r²SCAN run on LaB3C3 clathrate finished: formation enthalpy = -0.13 eV/atom
optB86b-vdW run on rhombohedral MgPtI6 in R-3 finished: atomic volume = 33.3 Å³/atom